Calculated properties

formula, system, theory, remark, result
α-quartz SiO₂(101̄0) surface with 7.6 vicinal Si-OH groups per nm², "etch step (*O)2SiF2 + HF(g) + HF(g) → (*O)SiF3 + *OH + HF(g) (HF breaking the Si-O back bond, with a second HF as the proton's relay; once the site has reacted with 1 HF), 1.31 nm² surface cell", HSE06-D3(BJ)//r²SCAN+rVV10, -, "calculated gap of the thin slab with its surface states (before the step) 7.31 eV; highest occupied level of the slab (before the step, relative to vacuum) -9.23 eV; lowest unoccupied level of the slab (before the step, relative to vacuum) -1.92 eV; calculated gap of the thin slab with its surface states (after the step, with any gaseous product gone) 7.33 eV; highest occupied level of the slab (after the step, with any gaseous product gone, relative to vacuum) -9.20 eV; lowest unoccupied level of the slab (after the step, with any gaseous product gone, relative to vacuum) -1.87 eV"
clean anatase TiO₂ (101) surface, "reaction Sn(NMe2)4 → Sn(NMe2)3* + NMe2* (dissociative adsorption), 1.16 nm² supercell", HSE06-D3(BJ)//r²SCAN+rVV10, crowded by its periodic images, calculated gap of the thin slab with its surface states (at the transition state) 2.04 eV
Si(100)(2×1) with two H atoms per dimer (one on each Si), "etch step H(g) → H (on the site's neighbour Si), with none of the surface's bonds parted, though Si-Si is stretched to 2.9 Å (the first reaction of H• near the C-Si back bond of (*Si)2(*SiH)CH; C in place of the reacting Si atom), 1.18 nm² surface cell", HSE06-D3(BJ)//r²SCAN+rVV10, "its k-points omit Γ, so the gap may be too wide", "calculated gap of the thin slab with its surface states (before the step) 2.08 eV; highest occupied level of the slab (before the step, relative to vacuum) -5.43 eV; lowest unoccupied level of the slab (before the step, relative to vacuum) -3.35 eV; calculated gap of the thin slab with its surface states (with the products adsorbed) 0.94 eV"
β-Si₃N₄(0001) with respective NH₂ and NH surface densities of 6.0 and 6.0 nm⁻², "reaction N-H* + InCp → N-In* + CpH (first ligand exchange), 1.50 nm² supercell", HSE06-D3(BJ)//r²SCAN+rVV10, -, "calculated gap of the thin slab with its surface states (before the step) 4.14 eV; highest occupied level of the slab (before the step, relative to vacuum) -4.87 eV; lowest unoccupied level of the slab (before the step, relative to vacuum) -0.73 eV; calculated gap of the thin slab with its surface states (after the step, with any gaseous product gone) 3.88 eV; highest occupied level of the slab (after the step, with any gaseous product gone, relative to vacuum) -5.08 eV; lowest unoccupied level of the slab (after the step, with any gaseous product gone, relative to vacuum) -1.19 eV"
"hydroxylated α-Al2O3(0001), with 15.3 bridging OH per nm²", "reaction O-H* + Ta(NtBu)(NMe2)3 → O-Ta(NtBu)(NMe2)2* + HNMe2 (first ligand exchange), 1.37 nm² cell", HSE06-D3(BJ)//r²SCAN+rVV10, -, "calculated gap of the thin slab with its surface states (before the step) 5.60 eV; highest occupied level of the slab (before the step, relative to vacuum) -6.36 eV; lowest unoccupied level of the slab (before the step, relative to vacuum) -0.76 eV; calculated gap of the thin slab with its surface states (at the transition state) 4.38 eV"
"hydroxylated MgO(111), with 13.1 bridging OH per nm²", "reaction O-H* + O-Mg(EtCp)* → (O)2Mg* + EtCpH (later ligand exchange; following O-H* + Mg(EtCp)2 → O-Mg(EtCp)* + EtCpH; the grafted Mg is bonded to one O and two OH of the surface), 0.91 nm² supercell", HSE06-D3(BJ)//r²SCAN+rVV10, -, "calculated gap of the thin slab with its surface states (before the step) 3.25 eV; highest occupied level of the slab (before the step, relative to vacuum) -5.64 eV; lowest unoccupied level of the slab (before the step, relative to vacuum) -2.39 eV; calculated gap of the thin slab with its surface states (after the step, with any gaseous product gone) 3.46 eV; highest occupied level of the slab (after the step, with any gaseous product gone, relative to vacuum) -4.50 eV; lowest unoccupied level of the slab (after the step, with any gaseous product gone, relative to vacuum) -1.03 eV"
GaN(101̄0) with each surface Ga terminated by one F and each surface N by one H, "etch step *Ga + *NH + HF(g) + HF(g) → *Ga-F + *NH-H + HF(g) (HF splitting its H-F bond over Ga and NH, with a second HF as the proton's relay), 0.99 nm² surface cell", r²SCAN+rVV10, the product has a lower form, "calculated gap of the thin slab with its surface states (after the step, with any gaseous product gone) 2.83 eV"
bare Cu2O(111), "reaction WF6 → WF5* + F* (dissociative adsorption), 1.24 nm² supercell", r²SCAN+rVV10, other bonds change too, calculated gap of the thin slab with its surface states (at the transition state) 0.71 eV; calculated gap of the thin slab with its surface states (with the products adsorbed) 0.53 eV
clean m-ZrO₂(1̄11), "reaction N2H4 → NHNH2* + H* (dissociative adsorption), 1.33 nm² supercell", HSE06-D3(BJ)//r²SCAN+rVV10, -, "calculated gap of the thin slab with its surface states (before the step) 5.25 eV; highest occupied level of the slab (before the step, relative to vacuum) -7.57 eV; lowest unoccupied level of the slab (before the step, relative to vacuum) -2.32 eV; calculated gap of the thin slab with its surface states (at the transition state) 4.80 eV; calculated gap of the thin slab with its surface states (with the products adsorbed) 4.44 eV"
fluorinated (111) surface of bixbyite In₂O₃ (10.1 F per nm²), "etch step *InF3 + HF(g) → *InF3-F + H (on 1 O) (HF splitting its H-F bond), at a site with one In that starts bonded to O at 2.09, O at 2.17, O at 2.29, F at 2.11, F at 2.16 and F at 2.24 Å, 1.78 nm² cell", HSE06-D3(BJ)//r²SCAN+rVV10, "a surface atom is also pulled from its site; one edge is a state of the slab's back; the surface has many forms, and lower ones may exist", calculated gap of the thin slab with its surface states (with the products adsorbed) 2.54 eV
"Ge(111), with one H on each top Ge atom", "etch step (*Ge)Si(OH)3 + HF(g) + H2O(g) → *GeH + H2O(g) + SiF(OH)3(g) (HF breaking the last Si-Ge back bond, with H2O as the proton's relay), 1.25 nm² cell", r²SCAN+rVV10, "its k-points omit Γ, so the gap may be too wide", "calculated gap of the thin slab with its surface states (before the step) 1.49 eV; calculated gap of the thin slab with its surface states (after the step, with any gaseous product gone) 1.49 eV"
AlN(101̄0) surface with one NH₂ bonded to each topmost Al atom and one H to each topmost N atom, "reaction N-AlCl2* + NH2 → N-AlCl(NH2)* + Cl (ligand's substitution by a radical; following N-H* + AlCl3 → N-AlCl2* + HCl; the grafted Al is bonded to one N and two NH2 of the surface), 0.93 nm² supercell", r²SCAN+rVV10, -, "calculated gap of the thin slab with its surface states (before the step) 4.01 eV; calculated gap of the thin slab with its surface states (at the transition state) 2.03 eV; calculated gap of the thin slab with its surface states (after the step, with any gaseous product gone) 4.05 eV"
"hydroxylated monoclinic HfO2(-111), with 2.3 terminal OH and 2.3 bridging OH per nm²", "reaction O-H* + InCp → O-In* + CpH (first ligand exchange), 1.31 nm² cell", HSE06-D3(BJ)//r²SCAN+rVV10, other bonds change too, "calculated gap of the thin slab with its surface states (after the step, with any gaseous product gone) 4.48 eV; highest occupied level of the slab (after the step, with any gaseous product gone, relative to vacuum) -6.40 eV; lowest unoccupied level of the slab (after the step, with any gaseous product gone, relative to vacuum) -1.92 eV"
bare In0.5Ga0.5As(110), "etch step ClF3(g) → ClF (near the surface, with no covalent bond to it) + F (on 1 As) + F (on 1 In) (ClF3 breaking its Cl-F bond), 1.46 nm² cell", r²SCAN+rVV10, "its k-points omit Γ, so the gap may be too wide; the alloy is an ordered stand-in", calculated gap of the thin slab with its surface states (before the step) 1.64 eV
"amorphous Si2N2O with 1.7 NH2, 3.4 OH and 3.4 NH per nm²", "etch step (*NH)(*O)SiF2 + HCl(g) → (*NH)SiClF2 + *OH (HCl breaking the Si-O back bond; once the site has reacted with 1 HF), at the Si that starts bonded to F at 1.58, F at 1.60, O at 1.62 and N at 1.68 Å, whose 1.62 Å bond breaks, 1.18 nm² cell", HSE06-D3(BJ)//r²SCAN+rVV10, "its edge-sharing tetrahedra may be unusually reactive; one patch of a glass that a learned potential made; one site of one small amorphous model; the surface is metastable, as it has a lower form", calculated gap of the thin slab with its surface states (with the products adsorbed) 5.29 eV
clean AlAs(001) with a c(4×4)β surface reconstruction, "reaction Sb2(g) → Sb2* (adsorption of a growth species), 1.28 nm² supercell", HSE06-D3(BJ)//r²SCAN+rVV10, "a bond of the slab itself opens; its k-points omit Γ, so the gap may be too wide", "calculated gap of the thin slab with its surface states (before adsorption) 1.64 eV; highest occupied level of the slab (before adsorption, relative to vacuum) -5.55 eV; lowest unoccupied level of the slab (before adsorption, relative to vacuum) -3.92 eV"